Calculations on hole transport in magnesium fluosilicate (R-3, No. 148) with r2SCAN with spin–orbit coupling (remark: The holes are so heavy that they may hop rather than move in bands, which the calculation assumes) yield a S at carrier concentration 1e+18 cm⁻³ and T = 900 K of 935 uV/K, a S at carrier concentration 1e+19 cm⁻³ and T = 900 K of 737 uV/K, a S at carrier concentration 1e+20 cm⁻³ and T = 900 K of 538 uV/K and a S at carrier concentration 1e+21 cm⁻³ and T = 900 K of 339 uV/K. With HSE06 with spin–orbit coupling, we obtain for conduction-band electrons in ordered HgSn0.5Si0.5P2 (I-4, No. 82) a S at carrier concentration 1e+18 cm⁻³ and T = 900 K of -360 uV/K, a S at carrier concentration 1e+19 cm⁻³ and T = 900 K of -193 uV/K and a S at carrier concentration 1e+20 cm⁻³ and T = 900 K of -130 uV/K. With HSE06 with spin–orbit coupling, we obtain for conduction-band electrons in brenkite (Ca2(CO3)F2) a S at carrier concentration 1e+18 cm⁻³ and T = 900 K of -809 uV/K, a S at carrier concentration 1e+19 cm⁻³ and T = 900 K of -610 uV/K, a S at carrier concentration 1e+20 cm⁻³ and T = 900 K of -412 uV/K and a S at carrier concentration 1e+21 cm⁻³ and T = 900 K of -210 uV/K. With HSE06 with spin–orbit coupling, we obtain for hole transport in Ag2ZnSnTeS3 (Cm, No. 8) a S at carrier concentration 1e+18 cm⁻³ and T = 900 K of 465 uV/K, a S at carrier concentration 1e+19 cm⁻³ and T = 900 K of 529 uV/K, a S at carrier concentration 1e+20 cm⁻³ and T = 900 K of 335 uV/K and a S at carrier concentration 1e+21 cm⁻³ and T = 900 K of 140 uV/K.